Computed values

PET-MAD-S 1.6+D3(BJ) (machine-learned potential) gives In2GaAl2As5 (space group Imm2, orthorhombic) a volume of 25 Å³/atom.

vdW-DF-cx gives AcAgOTe (space group P4/nmm, tetragonal) a volume of 23 Å³/atom.

MS1 gives NaGeAs (space group R3m) (on the lattice of NaGeP) a calculated band gap of 0.8 eV.

WC predicts that Mg2ScSn (space group P4/mmm) (-1.2% biaxial strain in the (001) plane) has a volume of 21 Å³/atom.

mBEEF predicts that Hf2GeSb3 (space group P-4m2, tetragonal) has an energy of formation of -0.5 eV/atom.

OFR2 predicts that Pb3Sn2S3Se2 (space group R3m, rhombohedral) has an energy of formation of -0.6 eV/atom.

DFT-r2SCAN gives WC-type MoP (uniaxial [1-100] strain of +2.4%) a lattice constant a of 3.290 Å, a lattice constant c of 3.163 Å, a density of 7.217 g/cm³, a mean distance to the nearest neighbour of 2.456 Å, a shortest distance from P to its first shell of neighbours of 2.456 Å and a longest distance from P to its first shell of neighbours of 2.471 Å. As measured, unstrained MoP (P-6m2) has a density of 7.34 g/cm³. As measured, unstrained MoP (WC type, P-6m2) has a = 3.23, c = 3.2 Å.

r2SCAN+SOC gives In5N3P2 (space group R3m, rhombohedral) a density of states within about 0.2 eV of the Fermi level of 0.065 states/eV per atom.

HSE12 predicts that BiSbSeTe2 (space group P2/m, monoclinic) (uniaxial [010] strain of -1.5%) has a calculated band gap of 0.7 eV.

AM05 gives GeTe2 (space group P4_12_12, tetragonal) a calculated smallest direct gap of 0.657 eV.

WC predicts that Y6NiPdAg4 (space group C2/m, monoclinic) (remark: doubtful: it includes the strain energy of another functional's geometry) has an energy of formation of -0.4 eV/atom.

DFT-r2SCAN gives La4Pt4Sb3As (space group Imm2, orthorhombic) a volume of 25 Å³/atom.

DFT-PBEsol gives TiV2Cr (space group P4/mmm, tetragonal) a lowest optical phonon at the zone centre (negative if imaginary) of 102.4 cm⁻¹.

DFT-HSE06 gives AuPd4In (space group P3m1, trigonal) (in the AuAg4In lattice) (remark: doubtful) a density of states within about 0.2 eV of the Fermi level of 0.648 states/eV per atom.

Stillinger-Weber (force field) gives Zn6SeTe5 (space group R3, rhombohedral) (remark: without LO-TO splitting) a top optical phonon of 302 cm-1.

DFT-PBEsol predicts that rocksaline MgMoN2 ((10-10)-plane biaxial strain: +4.5%, cell clamped out of plane) has a lowest optical phonon at the zone centre (negative if imaginary) of 93.00 cm⁻¹, a mean electronic relative permittivity of 12.04 and a long-wavelength refractive index (mean over directions) of 3.470.